DFT results

formula & case & functional & remark & result \\
\hline
amorphous In-Ga oxide (In:Ga = 1:1) & In atom (bonded to 5 O at 2.11 to 2.22 Å), defect-free, quenched sample 6 & HSE06 on r2SCAN geometries & such values missed their lab check, which had only other elements; a learned potential made the glass; the sign means little, as η is near 1 & quadrupole coupling C_Q of ¹¹⁵In -211 MHz \\
amorphous phase of In-Ga-Zn-O with 3:1:1 cation stoichiometry & In atom (bonded to 4 O; to 5 O without the defect; 2.86 Å from the defect) at an O vacancy holding one H (charge +1; as H on metal; the missing O was bonded to 2 In, 1 Ga and 1 Zn; nearest metals Ga at 1.8 Å, Zn at 2.3 Å, In at 2.6 Å, In at 2.9 Å and In at 3.1 Å) & LAK on r2SCAN geometries & such values missed their lab check, which had only other elements; a learned potential made the glass & quadrupole coupling C_Q of ¹¹⁵In -343 MHz \\
amorphous In-Ga-Zn oxide (In:Ga:Zn = 3:2:1) & In atom (bonded to 5 O; 2.68 Å from the defect) at interstitial H (charge -1; as H on metal; nearest metals In at 1.9 Å, In at 1.9 Å, Zn at 2.3 Å, In at 2.7 Å and Ga at 3.3 Å) & r2SCAN meta-GGA & such values missed their lab check, which had only other elements; a learned potential made the glass; usually not the lowest form at this charge & quadrupole coupling C_Q of ¹¹⁵In 211 MHz; field-gradient asymmetry η 0.45 \\
amorphous phase of In-Ga-Zn-O with 2:3:1 cation stoichiometry & In atom (bonded to 6 O at 2.04 to 2.38 Å), sample 7, generated by quenching, no defect introduced & HSE06 on r2SCAN geometries & such values missed their lab check, which had only other elements; a learned potential made the glass & quadrupole coupling C_Q of ¹¹⁵In -108 MHz \\
amorphous phase of In-Ga-Zn-O with 10:1:1 cation stoichiometry & In atom (bonded to 5 O at 2.02 to 2.15 Å), sample 7, generated by quenching, no defect introduced & r2SCAN meta-GGA & such values missed their lab check, which had only other elements; a learned potential made the glass & quadrupole coupling C_Q of ¹¹⁵In 271 MHz; field-gradient asymmetry η 0.34 \\
amorphous In-Ga-Zn oxide (In:Ga:Zn = 4:1:1) & In atom (bonded to 6 O; 2.79 Å from the defect) at interstitial H (charge +1; as a hydroxyl; nearest metals Ga at 2.6 Å, In at 2.6 Å, In at 2.8 Å, In at 3.0 Å and In at 3.3 Å) & LAK on r2SCAN geometries & such values missed their lab check, which had only other elements; a learned potential made the glass; the structure isn't a minimum in HSE06; includes a lasting rearrangement of the glass & quadrupole coupling C_Q of ¹¹⁵In -162 MHz \\
amorphous ternary oxide containing indium and gallium in a mole ratio of 1 to 5 & In atom (bonded to 5 O at 2.08 to 2.34 Å), sample 6, generated by quenching, no defect introduced & HSE06 on r2SCAN geometries & such values missed their lab check, which had only other elements; a learned potential made the glass & quadrupole coupling C_Q of ¹¹⁵In -203 MHz \\
amorphous ternary oxide containing indium and zinc in a mole ratio of 2 to 1 & In atom (bonded to 6 O; to 5 O without the defect; 3.96 Å from the defect) at an O vacancy holding one H (charge +1; as H on metal; the missing O was bonded to 2 In and 2 Zn; nearest metals Zn at 2.2 Å, Zn at 2.3 Å, In at 2.3 Å, In at 2.6 Å and In at 3.0 Å) & r2SCAN meta-GGA & such values missed their lab check, which had only other elements; a learned potential made the glass & quadrupole coupling C_Q of ¹¹⁵In 208 MHz; field-gradient asymmetry η 0.72 \\
amorphous ternary oxide containing indium and gallium in a mole ratio of 1 to 2 & In atom (bonded to 4 O; to 5 O without the defect; 2.73 Å from the defect) at an O vacancy holding one H (charge +1; as H on metal; the missing O was bonded to 2 In and 1 Ga; nearest metals Ga at 1.9 Å, In at 2.7 Å, Ga at 3.0 Å, Ga at 3.2 Å and In at 3.2 Å) & r2SCAN meta-GGA & such values missed their lab check, which had only other elements; a learned potential made the glass; the sign means little, as η is near 1 & quadrupole coupling C_Q of ¹¹⁵In 286 MHz; field-gradient asymmetry η 0.96 \\
amorphous phase of In-Ga-Zn-O with 3:1:2 cation stoichiometry & In atom (bonded to 6 O; 2.72 Å from the defect) at two interstitial H from a split H2 (charge 0; as one H on metal and a hydroxyl; the metals nearest to either H are Zn at 1.6 Å, Zn at 1.9 Å, Ga at 2.3 Å, Zn at 2.5 Å and In at 2.7 Å) & LAK on r2SCAN geometries & such values missed their lab check, which had only other elements; a learned potential made the glass; includes a lasting rearrangement of the glass & quadrupole coupling C_Q of ¹¹⁵In 228 MHz \\
amorphous ternary oxide containing indium and gallium in a mole ratio of 2 to 1 & In atom (bonded to 5 O; 2.54 Å from the defect) at interstitial H (charge -1; as a hydroxyl; nearest metals In at 2.5 Å, In at 2.6 Å, In at 2.7 Å, Ga at 2.8 Å and Ga at 3.1 Å) & r2SCAN meta-GGA & such values missed their lab check, which had only other elements; a learned potential made the glass; metals trap two of the electrons, and in HSE06 such forms are almost never as stable as charge +1; includes a lasting rearrangement of the glass & quadrupole coupling C_Q of ¹¹⁵In -256 MHz; field-gradient asymmetry η 0.16 \\
amorphous ternary oxide containing indium and gallium in a mole ratio of 3 to 1 & In atom (bonded to 6 O at 2.12 to 2.52 Å), sample 8, generated by quenching, no defect introduced & HSE06 on r2SCAN geometries & such values missed their lab check, which had only other elements; a learned potential made the glass & quadrupole coupling C_Q of ¹¹⁵In 269 MHz \\